Calculated properties

Ta3GeC2 (P63/mmc); DFT (r2SCAN); shear modulus: 114 GPa; Young's modulus: 297 GPa
Sn<sub>2</sub>CdBeSb<sub>4</sub> (I-42m); r²SCAN+rVV10; shear modulus: 26 GPa; Young's modulus: 67 GPa
Sc<sub>4</sub>GeS<sub>2</sub> (Pnma); DFT (r2SCAN); shear modulus: 55 GPa; Young's modulus: 137 GPa
Sb3SeS3 (P-1); r²SCAN+rVV10; shear modulus: 10 GPa; Young's modulus: 24 GPa
Na3SbO4 (P2/c); r²SCAN+rVV10; shear modulus: 54 GPa; Young's modulus: 133 GPa
In<sub>4</sub>HgTe<sub>2</sub>Se (P2/m); r²SCAN+rVV10; shear modulus: 15 GPa; Young's modulus: 41 GPa
Sr3LaFe2Ta2O12 (P1); DFT (r2SCAN); shear modulus: 75 GPa; Young's modulus: 195 GPa
TiP<sub>2</sub>O<sub>7</sub> (P2<sub>1</sub>); r²SCAN+U; shear modulus: 43.7 GPa; Young's modulus: 109 GPa
Ni<sub>4</sub>Mg<sub>9</sub>Y<sub>11</sub> (Cmmm); DFT (r2SCAN); shear modulus: 24 GPa; Young's modulus: 62 GPa
IO3 (P-1); r²SCAN+D4; shear modulus: 20 GPa; Young's modulus: 53 GPa
FeCaO<sub>2</sub> (P-42<sub>1</sub>m); DFT (r2SCAN); shear modulus: 44 GPa; Young's modulus: 115 GPa
Cs2Pt3Se4 (Fmmm); r²SCAN+rVV10; shear modulus: 11 GPa; Young's modulus: 28 GPa